harmonic transition-state theory on optB88-vdW//rev-vdW-DF2 predicts that the reaction MoCp(CO)2(NO)* + H* → Mo(CO)2(NO)* + CpH* on Mo(321) (remark: the same calculation in rev-vdW-DF2 missed its lab check on barriers; only an estimate, as no saddle converged; further bonds break past the saddle) has a lg(k<sub>f</sub>/s⁻¹) at 200 °C, site-normalised, unit coverages of -1.0, a lg(k<sub>f</sub>/s⁻¹) at 300 °C, site-normalised, unit coverages of 1.6, a lg(k<sub>f</sub>/s⁻¹) at 400 °C, site-normalised, unit coverages of 3.4 and a log10 of the reverse reaction rate per site in s⁻¹ at unit coverages and 300 °C of 5.4.

harmonic transition-state theory on optB88-vdW//rev-vdW-DF2 gives SiH<sub>2</sub>F<sub>2</sub>(ads) → SiHF<sub>2</sub>(ads) + H(ads) on tetragonal MoSi<sub>2</sub>(110) (Mo/Si termination) (remark: the same calculation in rev-vdW-DF2 missed its lab check on barriers; it probably has a faster way to split) a log10 of the forward rate coefficient in s⁻¹ at 200 °C of 12.6, a log10 of the forward rate coefficient in s⁻¹ at 300 °C of 12.7, a log10 of the forward rate coefficient in s⁻¹ at 400 °C of 12.7, a log10 of the reverse reaction rate per site in s⁻¹ at unit coverages and 300 °C of 12.0 and a base-10 logarithm of the reactive sticking coefficient at 300 °C of 0.0.

harmonic transition-state theory on optB88-vdW//rev-vdW-DF2 predicts that the Co(0001)-mediated dissociation BH<sub>2</sub>N(C(CH<sub>3</sub>)(NCH(CH<sub>3</sub>)<sub>2</sub>))(CH(CH<sub>3</sub>)<sub>2</sub>)_ad → BHN(C(CH<sub>3</sub>)(NCH(CH<sub>3</sub>)<sub>2</sub>))(CH(CH<sub>3</sub>)<sub>2</sub>)_ad + H_ad (remark: the same calculation in rev-vdW-DF2 missed its lab check on barriers) has a log10 of the forward rate coefficient in s⁻¹ at 200 °C of 8.0, a log10 of the forward rate coefficient in s⁻¹ at 300 °C of 8.8, a log10 of the forward rate coefficient in s⁻¹ at 400 °C of 9.3, a log10 of the reverse reaction rate per site in s⁻¹ at unit coverages and 300 °C of 7.5 and a base-10 logarithm of the reactive sticking coefficient at 300 °C of 0.0.

harmonic transition-state theory on rev-vdW-DF2 predicts that the reaction O2* → 2 O* on Ru(0001) precovered with 1.3 dmbd per nm² (1.59 nm² cell, dmbd: 2,3-dimethylbutadiene) (remark: this method missed its lab check on clean surfaces' barriers; an adsorbed state may be short-lived) has a log10 of the forward rate coefficient in s⁻¹ at 200 °C of 13.0, a log10 of the forward rate coefficient in s⁻¹ at 300 °C of 13.0 and a log10 of the forward rate coefficient in s⁻¹ at 400 °C of 13.0.

harmonic transition-state theory on optB88-vdW//rev-vdW-DF2 gives Ta(NH<sub>3</sub>)Br<sub>2</sub>* isomerization to Ta(HBr)(NH<sub>2</sub>)Br* on ε-TaN(10-11) (N termination) (remark: the same calculation in rev-vdW-DF2 missed its lab check on barriers; a lower path, on which other bonds change too, may exist; the barrier may be too low, as DFT didn't follow the whole path) a log10 of the forward rate coefficient in s⁻¹ at 200 °C of -8.2, a log10 of the forward rate coefficient in s⁻¹ at 300 °C of -4.6, a log10 of the forward rate coefficient in s⁻¹ at 400 °C of -2.1 and a log10 k<sub>r</sub> (s⁻¹) for the reverse reaction at 300 °C of 6.1.

harmonic transition-state theory on r2SCAN+rVV10//rev-vdW-DF2 gives the reaction PH* → H* + P* on Ni/Si-terminated NiSi(010) (axes b < a < c) (remark: the same calculation in rev-vdW-DF2 missed its lab check on barriers) a log10 of the forward rate coefficient in s⁻¹ at 200 °C of 11.4, a log10 of the forward rate coefficient in s⁻¹ at 300 °C of 11.7, a log10 of the forward rate coefficient in s⁻¹ at 400 °C of 11.9 and a log10 of the reverse reaction rate per site in s⁻¹ at unit coverages and 300 °C of 6.9.

harmonic transition-state theory on r2SCAN+rVV10//rev-vdW-DF2 gives the reaction CoH(tmeda)Cl* → Co(tmeda)Cl* + H* on Al/Co-terminated CoAl(110) (tmeda: tetramethylethylenediamine) (remark: the same calculation in rev-vdW-DF2 missed its lab check on barriers; the energy of spin polarization is rev-vdW-DF2's; the program warned about an electronic state; may be too high, as its change with spin is borrowed; the slab's lower magnetic state isn't used) a log10 of the forward rate coefficient in s⁻¹ at 200 °C of 10.5, a log10 of the forward rate coefficient in s⁻¹ at 300 °C of 10.9 and a log10 of the forward rate coefficient in s⁻¹ at 400 °C of 11.2.

harmonic transition-state theory on RPBE//rev-vdW-DF2 gives surface decomposition of CH<sub>2</sub>CHC* to CHCHC* + H* on the Si termination of TiSi<sub>2</sub>(111) in the C54 phase a log10 of the forward rate coefficient in s⁻¹ at 200 °C of 3.3, a log10 of the forward rate coefficient in s⁻¹ at 300 °C of 5.0, a log10 of the forward rate coefficient in s⁻¹ at 400 °C of 6.3 and a log10 of the reverse reaction rate per site in s⁻¹ at unit coverages and 300 °C of 6.1.

harmonic transition-state theory on optB88-vdW//rev-vdW-DF2 gives the reaction CCHCHCCHC(C)O* → CCHCHCCHCC* + O* on Rh(211) (remark: the same calculation in rev-vdW-DF2 missed its lab check on barriers) a log10 of the forward rate coefficient in s⁻¹ at 200 °C of 4.8, a log10 of the forward rate coefficient in s⁻¹ at 300 °C of 6.3, a log10 of the forward rate coefficient in s⁻¹ at 400 °C of 7.4 and a log10 of the reverse reaction rate per site in s⁻¹ at unit coverages and 300 °C of 3.2.

harmonic transition-state theory on RPBE//rev-vdW-DF2 gives the reaction Ti(CH3CH(CH3)O)4(NH3)* → Ti(CH3CH(CH3)O)4* + NH3* on N/Ti-terminated TiN(100) (remark: no saddle was found on the path) a log10 of the forward rate coefficient in s⁻¹ at 200 °C of 13.0, a log10 of the forward rate coefficient in s⁻¹ at 300 °C of 13.1, a log10 of the forward rate coefficient in s⁻¹ at 400 °C of 13.1 and a log10 of the reverse reaction rate per site in s⁻¹ at unit coverages and 300 °C of 6.5.

harmonic transition-state theory on optB88-vdW//rev-vdW-DF2 gives the elementary step CHCC(O)CHC* + * → CCHCO* + CHC* on Ir(211) (remark: the same calculation in rev-vdW-DF2 missed its lab check on barriers) a log10 of the forward rate coefficient in s⁻¹ at 200 °C of 1.6, a log10 of the forward rate coefficient in s⁻¹ at 300 °C of 3.6, a log10 of the forward rate coefficient in s⁻¹ at 400 °C of 5.1 and a log10 of the reverse reaction rate per site in s⁻¹ at unit coverages and 300 °C of -2.7.

harmonic transition-state theory on RPBE//rev-vdW-DF2 gives N<sub>2</sub>H<sub>4</sub>* + O* -> NH<sub>2</sub>NH* + OH* on W (110) (remark: the barrier may be too low, as DFT didn't follow the whole path) a lg(k<sub>f</sub>/s⁻¹) at 200 °C, site-normalised, unit coverages of 7.1, a lg(k<sub>f</sub>/s⁻¹) at 300 °C, site-normalised, unit coverages of 8.0, a lg(k<sub>f</sub>/s⁻¹) at 400 °C, site-normalised, unit coverages of 8.7 and a log10 of the reverse reaction rate per site in s⁻¹ at unit coverages and 300 °C of 8.7.